Calculated properties

r²SCAN+SOC gives Ag5Pb2O6 (P-31m) a N(E) within ~0.4 eV of EF of 0.096 states/eV per atom. PBEsol predicts that NbTi3O8 (Cmmm) (remark: doubtful) has a N(E) within ~0.4 eV of EF of 0.357 states/eV per atom. PBEsol gives a substitutional N impurity at the C site (site 1 of 2) in Si2CGe (Cm) (x_N = 12.5%) a N(E) within ~0.4 eV of EF of 0.124 states/eV per atom. revPBE gives a substitutional Sr impurity at the Ba site in BaHfCCl (R3m) (x_Sr = 14.3%) a N(E) within ~0.4 eV of EF of 0.369 states/eV per atom. PBE predicts that Hf substituting for W in WMoGe2Si2 (Amm2) (16.7% Hf) has a N(E) within ~0.4 eV of EF of 0.259 states/eV per atom. MS2 gives HfZrTi2Si4Ge4 (P2) a N(E) within ~0.4 eV of EF of 0.341 states/eV per atom. PBE predicts that Cu6SeS5 (P3m1) has a N(E) within ~0.4 eV of EF of 0.315 states/eV per atom. r²SCAN gives Si4Ge2CSn (Pm) a N(E) within ~0.4 eV of EF of 0.125 states/eV per atom. r²SCAN gives Zr3CN2 (P21/m) a N(E) within ~0.4 eV of EF of 0.277 states/eV per atom. PBEsol predicts that Zn substituting for Co (4-fold site) in Co5O8 (F-43m) (1 in 10) (remark: doubtful) has a N(E) within ~0.4 eV of EF of 0.647 states/eV per atom and a spin polarisation in the vicinity of the Fermi level of -57.09 %. PBEsol predicts that a neutral Nb vacancy in ScNbSi4 (I4/mmm) (24-atom cell) has a N(E) within ~0.4 eV of EF of 0.481 states/eV per atom. r²SCAN predicts that a neutral Hf monovacancy (site 4 of 4) in Hf4ZrNbN6 (P3m1) (periodic cell with 36 atoms) has a N(E) within ~0.4 eV of EF of 0.239 states/eV per atom.